According to r2SCAN meta-GGA, tetragonal Sc5Mg2Cu2Ag in P4/mbm, tetragonal has a DOS at the Fermi level of 0.92 per eV per atom. According to r2SCAN meta-GGA, BaPdCuSi2 in I-4m2 has a Si 3p orbital occupancy per atom of 3.2 and a centroid of the occupied Si 3p PDOS (EF = 0) of -2.69 eV. According to r2SCAN meta-GGA, tetragonal Sc3Mg4Ag in P4/mmm, tetragonal (remark: metallic, and in good metals electrons carry most of the heat) has a ratio of bulk to shear moduli (K/G) of 1.85, a longitudinal wave speed cL of 5.38 km s⁻¹, a transverse acoustic velocity of 3.02 km s⁻¹, an average speed of sound of 3.36 km s⁻¹, a T_Debye of 357 K and a minimum lattice thermal conductivity of 0.81 W m-1 K-1. At the r2SCAN meta-GGA level, triclinic Ca6Si3O11(OH)2 in P-1, triclinic shows an electron density-of-states effective mass of 0.54 mₑ, an effective conduction band density of states (300 K) of 9.9e+18 cm⁻³, an E_CB2 − E_CB1 of 0.85 eV, an effective mass of a hole (m*h) of 26 mₑ, a m*_DOS,h of 14 mₑ and an effective density of states in the valence band at 300 K of 1.4e+21 cm⁻³. According to r2SCAN meta-GGA, triclinic Li2Sn3(P2O7)2 in P-1, triclinic has a calculated lowest direct bandgap including spin-orbit interaction of 3.29 eV. According to r2SCAN meta-GGA, orthorhombic KSrNb2O6F in Immm, orthorhombic has a mean K Bader volume of 20.6 Å3, a mean Sr Bader volume of 15.4 Å3, a mean Nb Bader volume of 9.6 Å3, a mean O Bader volume of 16.0 Å3 and a mean F Bader volume of 11.4 Å3. At the r2SCAN meta-GGA level, hexagonal Ti6Sb2P in P-62m, hexagonal shows an average net Bader charge per Ti atom of 1.00 e, an average net Bader charge per Sb atom of -1.79 e and an average net Bader charge per P atom of -2.42 e. At the r2SCAN meta-GGA level, Nb2Co3Pt4 in C2/m shows a calculated bandgap energy of 0.00 eV.